First-principles data

HSE06@PBE predicts that ordered Ge2.5Si0.5N4 (R-3m) ((10-10) biaxial strain, ε∥ = +2%, ε⊥ = 0) has a calculated bandgap energy of 3.04 eV. DFT (PBEsol) predicts that Al3B5N8 (P3m1) has a calculated bandgap energy of 0.00 eV.